Calculated properties

When TaTe3 (No. 63) is calculated with r²SCAN+rVV10, the wavelength at the reflectance minimum is 700 nm and the minimum reflectance of the dip is 40 %.
When NaAu2 (No. 227) is calculated with r²SCAN, the wavelength at the reflectance minimum is 520 nm and the minimum reflectance of the dip is 44 %.